Simulation summary

Within CCSD(T)//ωB97X-D3(BJ), electron-impact production of Br⁺ from gaseous YBr with neutral Y and 2 free electrons in the final state (remark: not checked against measurements; includes a large, rough spin-orbit shift; an atom's spin-orbit lowering may be too small) is found to have a thermochemical threshold energy at 0 K of 16.26 eV.

Within PBE0-D3(BJ)//ωB97X-D3(BJ), the gas-phase dissociative ionization e⁻ + MgH(tBu) → MgH⁺ + tBu + 2 e⁻ (remark: not checked against measurements) is found to have a thermochemical threshold energy at 0 K of 8.89 eV.

Within B2GP-PLYP-D3(BJ)//ωB97X-D3(BJ), the gas-phase ion-pair formation e⁻ + Htfac → tfac⁺ (rearranged) + H⁻ + e⁻ (parent molecule: trifluoroacetylacetone (enol), tfac: the neutral radical of the trifluoroacetylacetonato ligand) (remark: not checked against measurements) is found to have a thermochemical threshold energy at 0 K of 12.43 eV.

the gas-phase dissociative ionization e⁻ + InMe(NMe2)2 → InMe(NMe2)⁺ + NMe2 + 2 e⁻ was studied in PBE0-D3(BJ)//ωB97X-D3(BJ) (remark: not checked against measurements), where its thermochemical threshold energy at 0 K equals 8.42 eV.